Computed values

r²SCAN predicts that a Ga atom (bonded to 4 O; 2.93 Å from the defect) at interstitial H (charge +1; as a hydroxyl; nearest metals Ga at 2.4 Å, Zn at 2.5 Å, Zn at 2.7 Å, Zn at 2.8 Å and Ga at 2.9 Å) in amorphous InGaZnO4 (remark: such values missed their lab check; a learned potential made the glass; includes a lasting rearrangement of the glass; the sign means little, as η is near 1) has a ⁷¹Ga quadrupole coupling C_Q (eQV_zz/h) of -11.3 MHz and an EFG tensor asymmetry of 0.97.